DFT results

* YSn₂ [Cmcm]: DFT (LDA) DOS near E_F (about ±0.2 eV) 0.425 states/eV per atom
* rock-salt InP [Fm3̄m]: DFT-PBEsol DOS near E_F (about ±0.2 eV) 0.526 states/eV per atom, mean magnitude of the group velocity on the Fermi surface 7.544 10⁵ m/s
* YAu₄Ag₂ [I4/mmm], -2% biaxial strain in the (001) plane: vdW-DF2 DOS near E_F (about ±0.2 eV) 0.474 states/eV per atom
* Cr₃Pt₅ [P4/mmm], on the lattice of V3Pt5: hybrid DFT (HSE06) DOS near E_F (about ±0.2 eV) 0.516 states/eV per atom, spin polarization near the Fermi level 35.98 %, largest atomic spin magnetic moment 3.453 μ_B
* TiMn₂Fe₅ [I4/mmm], at 10 GPa: DFT-PBEsol (remark: doubtful) DOS near E_F (about ±0.2 eV) 1.098 states/eV per atom, spin polarization near the Fermi level -21.36 %, largest atomic spin magnetic moment 1.144 μ_B, MAE (positive for easy axis) 0.052 meV/atom, K_u 0.796 MJ/m³, orbital magnetic moment μ_L of the most magnetic species 0.035 μ_B
* VRh [Cmmm]: DFT (r2SCAN) DOS near E_F (about ±0.2 eV) 0.599 states/eV per atom, mean magnitude of the group velocity on the Fermi surface 3.099 10⁵ m/s
* Mo2As2P [Cm]: r²SCAN+SOC DOS near E_F (about ±0.2 eV) 0.263 states/eV per atom
* VTi2Si2C5 [P3m1], +3% biaxial strain in the (11-20) plane: DFT (r2SCAN) DOS near E_F (about ±0.2 eV) 0.358 states/eV per atom, spin polarization near the Fermi level 59.37 %, largest atomic spin magnetic moment 0.594 μ_B
* Sc₅Ag₄Cd [P4/mmm]: optB86b-vdW DOS near E_F (about ±0.2 eV) 0.921 states/eV per atom
* Hf₂N [I4₁/amd], on the lattice of Ti2N: DFT-PBEsol DOS near E_F (about ±0.2 eV) 0.400 states/eV per atom
* PdLi₄ [Immm]: DFT (r2SCAN) DOS near E_F (about ±0.2 eV) 0.310 states/eV per atom, G_VRH 11.80 GPa, Young's modulus (Voigt–Reuss–Hill average) 31.14 GPa, ν (Hill average) 0.319, speed of sound (longitudinal, polycrystalline) 4.005 km s⁻¹, polycrystalline shear wave velocity 2.065 km s⁻¹
* rock-salt HfC [Fm-3m]: DFT (r2SCAN) DOS near E_F (about ±0.2 eV) 0.117 states/eV per atom
* Li₄Au₃Sb [I4/mmm]: DFT (LDA) DOS near E_F (about ±0.2 eV) 0.171 states/eV per atom
* TiPd [P4/nmm], on the lattice of TiAu: MN15-L DOS near E_F (about ±0.2 eV) 0.958 states/eV per atom, mean magnitude of the group velocity on the Fermi surface 2.722 10⁵ m/s
* Ge₃Si₄C₃ [Cm], at 8 GPa: GFN1-xTB (tight binding) (remark: doubtful: it relaxed to a cell whose proportions differ from the given one's by over 8%) DOS near E_F (about ±0.2 eV) 0.070 states/eV per atom
* Au₇Ni₂ [P3̄1m], -1.5% uniaxial strain along [1-100]: DFT-PBEsol DOS near E_F (about ±0.2 eV) 0.611 states/eV per atom, strain energy E_s 1.215 meV/atom, uniaxial stress (+ tensile, − compressive) -1.680 GPa
* HfNi₂Sb [Fm3̄m]: DFT (r2SCAN) DOS near E_F (about ±0.2 eV) 0.322 states/eV per atom, mean magnitude of the group velocity on the Fermi surface 7.009 10⁵ m/s
* ZrCo₂Zn [Fm3̄m]: DFT (LDA) DOS near E_F (about ±0.2 eV) 0.338 states/eV per atom, mean magnitude of the group velocity on the Fermi surface 3.571 10⁵ m/s
* YIn₂As₃ [I4/mmm]: MS-B86bl DOS near E_F (about ±0.2 eV) 0.372 states/eV per atom
* Sc₄CdCu₂Zn [R3̄m], +0.75% biaxial strain in the (0001) plane: DFT (LDA) DOS near E_F (about ±0.2 eV) 0.953 states/eV per atom
* NbAlCo [P6₃/mmc]: AM05 DOS near E_F (about ±0.2 eV) 0.496 states/eV per atom
* TaIr₃Al₂ [P4/mmm]: DFT (LDA) DOS near E_F (about ±0.2 eV) 0.268 states/eV per atom
* Sc₂Rh₄ZnAl [R3̄m]: hybrid DFT (HSE06) DOS near E_F (about ±0.2 eV) 0.254 states/eV per atom
* MgCd₄O₅ [I4/m], -2% uniaxial strain along [100]: DFT-PBEsol DOS near E_F (about ±0.2 eV) 0.118 states/eV per atom, strain energy E_s 2.390 meV/atom, uniaxial stress (+ tensile, − compressive) -3.044 GPa